{"formula": "CuSnBi", "sg": "F4̄3m, No. 216", "case": "under an applied pressure of 3 GPa", "xc": "DFT (PBEsol)", "wavenumber of the lowest-lying optical phonon at the Brillouin zone centre (negative if imaginary) [cm-1]": 97.57}
{"formula": "CsCl-type ruthenium aluminide", "case": "-0.75% (110) biaxial strain", "xc": "DFT (r2SCAN)", "wavenumber of the lowest-lying optical phonon at the Brillouin zone centre (negative if imaginary) [cm-1]": 321.1}
{"formula": "HfPtGe₂", "sg": "P4/nmm, No. 129", "xc": "DFT (PBEsol)", "wavenumber of the lowest-lying optical phonon at the Brillouin zone centre (negative if imaginary) [cm-1]": 66.06}
{"formula": "MgTiCuZn", "sg": "F4̄3m, No. 216", "case": "+3% (110) biaxial strain", "xc": "SevenNet-l3i5 (machine-learned potential)", "wavenumber of the lowest-lying optical phonon at the Brillouin zone centre (negative if imaginary) [cm-1]": 100.4}
{"formula": "ferroelectric lithium niobate", "sg": "R3c, No. 161", "xc": "DFT (r2SCAN)", "wavenumber of the lowest-lying optical phonon at the Brillouin zone centre (negative if imaginary) [cm-1]": 156.0, "average electronic part of the relative permittivity": 4.902, "n_avg (long-wavelength limit, mean over directions)": 2.214, "birefringence Δn (ne − no)": -0.057, "measured": "electronic permittivity 4.5 (single crystal, at 1060 nm, square of refractive index at 1.06 um), refractive index 2.31 (average index), size of the birefringence 0.0898 (single crystal, at 650 nm)"}
{"formula": "RbTcF6", "sg": "Fm-3m", "case": "+3% biaxial strain in the (110) plane, other dimensions held", "xc": "DFT (r2SCAN)", "wavenumber of the lowest-lying optical phonon at the Brillouin zone centre (negative if imaginary) [cm-1]": 29.17}
{"formula": "LiIrO₂", "sg": "P3̄m1, No. 164", "xc": "DFT (PBEsol)", "wavenumber of the lowest-lying optical phonon at the Brillouin zone centre (negative if imaginary) [cm-1]": -180.4, "average electronic part of the relative permittivity": 6.429, "n_avg (long-wavelength limit, mean over directions)": 2.535, "birefringence Δn (ne − no)": -0.680}
{"formula": "Al₃PSb₂", "sg": "P3m1, No. 156", "xc": "DFT (PBEsol)", "wavenumber of the lowest-lying optical phonon at the Brillouin zone centre (negative if imaginary) [cm-1]": 33.14}
{"formula": "CaCu4In", "sg": "F-43m", "case": "-0.75% uniaxial strain along [001]", "xc": "DFT (PBEsol)", "wavenumber of the lowest-lying optical phonon at the Brillouin zone centre (negative if imaginary) [cm-1]": 106.9}
{"formula": "1T-PtSe2", "sg": "P-3m1", "case": "+0.75% shear strain between [11-20] and [0001]", "xc": "rVV10", "wavenumber of the lowest-lying optical phonon at the Brillouin zone centre (negative if imaginary) [cm-1]": 151.2}
{"formula": "Be₅S₄Te", "sg": "I4̄m2, No. 119", "xc": "DFT (r2SCAN)", "wavenumber of the lowest-lying optical phonon at the Brillouin zone centre (negative if imaginary) [cm-1]": 99.83, "average electronic part of the relative permittivity": 5.433, "n_avg (long-wavelength limit, mean over directions)": 2.331, "birefringence Δn (ne − no)": -0.022}
{"formula": "TaPt₈", "sg": "I4/mmm, No. 139", "xc": "EAM (force field)", "wavenumber of the lowest-lying optical phonon at the Brillouin zone centre (negative if imaginary) [cm-1]": 76.52}
{"formula": "FrRb₂Ag₃As₂", "sg": "R3̄m, No. 166", "case": "same cell size and shape as FrRb₂Ag₃Sb₂", "xc": "DFT (r2SCAN)", "wavenumber of the lowest-lying optical phonon at the Brillouin zone centre (negative if imaginary) [cm-1]": 27.41}
{"formula": "CdHgS₂", "sg": "I4̄2d, No. 122", "case": "+0.5% (100) biaxial strain", "xc": "Stillinger-Weber (force field)", "wavenumber of the lowest-lying optical phonon at the Brillouin zone centre (negative if imaginary) [cm-1]": 88.62}
{"formula": "cesium hexachloroniobate(V)", "sg": "R3̄, No. 148", "case": "under an applied pressure of 8 GPa", "xc": "PET-MAD-S 1.6 (machine-learned potential)", "wavenumber of the lowest-lying optical phonon at the Brillouin zone centre (negative if imaginary) [cm-1]": 84.91}
{"formula": "TiV₂MoO₆", "sg": "R3, No. 146", "xc": "PET-OMat-S (machine-learned potential)", "wavenumber of the lowest-lying optical phonon at the Brillouin zone centre (negative if imaginary) [cm-1]": 190.5}